Simulation summary

- K2LiIrCl6 (I4/m): HSE12s (remark: without LO-TO splitting) highest phonon wavenumber at q = 0 (without LO–TO splitting) 337 1/cm
- SrSnS2 (P21/m): PET-OMAD-S (machine-learned potential) (remark: without LO-TO splitting) highest phonon wavenumber at q = 0 (without LO–TO splitting) 238 1/cm
- monoclinic ordered Ta₅Mo₀.₅W₀.₅ (C2/m, no. 12), (001) biaxial strain, ε = -0.75%: EAM (force field) (remark: without LO-TO splitting) highest phonon wavenumber at q = 0 (without LO–TO splitting) 205 1/cm
- TaPtTl (F-43m): PET-OMat-S (machine-learned potential) (remark: without LO-TO splitting) highest phonon wavenumber at q = 0 (without LO–TO splitting) 164 1/cm
- ZrPd2Sn (Fm-3m): HSE06 hybrid DFT (remark: without LO-TO splitting) highest phonon wavenumber at q = 0 (without LO–TO splitting) 165 1/cm
- SeO2 (Pmc21): rVV10 (remark: without LO-TO splitting) highest phonon wavenumber at q = 0 (without LO–TO splitting) 856 1/cm
- orthorhombic Mg₂SnGeN₄ (Pmn2₁, no. 31), -1.5% axial strain along [100] at fixed cross-section: DFT (PBEsol) (remark: without LO-TO splitting) highest phonon wavenumber at q = 0 (without LO–TO splitting) 723 1/cm
- C54-TiSi₂, (001) biaxial strain, ε = -2.4%: DFT (PBEsol) (remark: without LO-TO splitting) highest phonon wavenumber at q = 0 (without LO–TO splitting) 448 1/cm
- trigonal Rb₂LiIrI₆ (P3̄m1, no. 164): DFT-LDA (remark: without LO-TO splitting) highest phonon wavenumber at q = 0 (without LO–TO splitting) 257 1/cm
- rhombohedral B₅N₂As₃ (R3m, no. 160): r2SCAN meta-GGA (remark: without LO-TO splitting) highest phonon wavenumber at q = 0 (without LO–TO splitting) 1003 1/cm
- 1T-HfSe2 (P-3m1), +1.6% uniaxial strain along [1-100]: rVV10 (remark: without LO-TO splitting) highest phonon wavenumber at q = 0 (without LO–TO splitting) 203 1/cm
- orthorhombic Na₃VS₂Se₂ (Cmm2, no. 35): r2SCAN+D3(BJ) (remark: without LO-TO splitting) highest phonon wavenumber at q = 0 (without LO–TO splitting) 488 1/cm
- tetragonal Ca₄PbTe₅ (I4/mmm, no. 139): HSE06 hybrid DFT (remark: without LO-TO splitting) highest phonon wavenumber at q = 0 (without LO–TO splitting) 186 1/cm
- tetragonal Rb₂CdZrO₄ (I4̄, no. 82): DFT (PBEsol) (remark: without LO-TO splitting) highest phonon wavenumber at q = 0 (without LO–TO splitting) 721 1/cm
- tetragonal CoPdCu₂N (P4/mmm, no. 123): MACE-MPA-0 (machine-learned potential) (remark: without LO-TO splitting) highest phonon wavenumber at q = 0 (without LO–TO splitting) 514 1/cm
- rhombohedral Y₂In₂AlN₅ (R3̄m, no. 166): PET-OMAD-S (machine-learned potential) (remark: without LO-TO splitting) highest phonon wavenumber at q = 0 (without LO–TO splitting) 616 1/cm
- B4PAsSb2 (Amm2), +0.75% biaxial strain in the (010) plane: DFT (PBEsol) (remark: without LO-TO splitting) highest phonon wavenumber at q = 0 (without LO–TO splitting) 686 1/cm
- orthorhombic TeSe₃O₈ (Ama2, no. 40), -3% axial strain along [010] at fixed cross-section: HSE06+D3(BJ) (remark: without LO-TO splitting) highest phonon wavenumber at q = 0 (without LO–TO splitting) 940 1/cm
- alpha-Bi2SeO5 (Aem2), +1.6% biaxial strain in the (100) plane, other dimensions held: r2SCAN+D3(BJ) (remark: without LO-TO splitting) highest phonon wavenumber at q = 0 (without LO–TO splitting) 813 1/cm
- trigonal Cd₂HgSSe₂ (P3m1, no. 156): DFT (PBEsol) (remark: without LO-TO splitting) highest phonon wavenumber at q = 0 (without LO–TO splitting) 254 1/cm
- Ba2AuBi (Fm-3m): DFT (PBEsol) (remark: without LO-TO splitting) highest phonon wavenumber at q = 0 (without LO–TO splitting) 86 1/cm
- orthorhombic Sc₃PS₂ (Immm, no. 71): r2SCAN meta-GGA (remark: without LO-TO splitting) highest phonon wavenumber at q = 0 (without LO–TO splitting) 361 1/cm
- rhombohedral MgHfN₂ (R3̄m, no. 166): DFT (PBEsol) (remark: without LO-TO splitting) highest phonon wavenumber at q = 0 (without LO–TO splitting) 649 1/cm
- orthorhombic V₅Si (Cmmm, no. 65): HSE06 hybrid DFT (remark: without LO-TO splitting) highest phonon wavenumber at q = 0 (without LO–TO splitting) 411 1/cm
- rhombohedral BaSrAuGa (R3m, no. 160): HSE06 hybrid DFT (remark: without LO-TO splitting) highest phonon wavenumber at q = 0 (without LO–TO splitting) 150 1/cm
- rhombohedral RaSrSTe (R3m, no. 160), [0001] axis strained uniaxially by +1%: DFT (PBEsol) (remark: without LO-TO splitting) highest phonon wavenumber at q = 0 (without LO–TO splitting) 176 1/cm
- tetragonal Mn₂Fe₂Ni (I4mm, no. 107), [001] axis strained uniaxially by +1%: DFT (PBEsol) (remark: doubtful; without LO-TO splitting) highest phonon wavenumber at q = 0 (without LO–TO splitting) 308 1/cm
- Heusler MnCo₂Si (Fm3̄m, no. 225), (110) biaxial strain, ε = +3%: MACE-MPA-0 (machine-learned potential) (remark: without LO-TO splitting) highest phonon wavenumber at q = 0 (without LO–TO splitting) 327 1/cm
- orthorhombic TiW₂NbC₄ (Pmm2, no. 25): MACE-MPA-0 (machine-learned potential) (remark: without LO-TO splitting) highest phonon wavenumber at q = 0 (without LO–TO splitting) 606 1/cm
- cubic LiRbTe (F4̄3m, no. 216): PET-OMAD-S (machine-learned potential) (remark: without LO-TO splitting) highest phonon wavenumber at q = 0 (without LO–TO splitting) 123 1/cm
- cubic ordered Zr₀.₅Hf₀.₅Zn₂ (F4̄3m, no. 216): HSE06 hybrid DFT (remark: without LO-TO splitting) highest phonon wavenumber at q = 0 (without LO–TO splitting) 270 1/cm
- monoclinic CaMnSe₂O₈ (C2/m, no. 12), using the CaMnS₂O₈ cell parameters: HSE06 hybrid DFT (remark: without LO-TO splitting) highest phonon wavenumber at q = 0 (without LO–TO splitting) 999 1/cm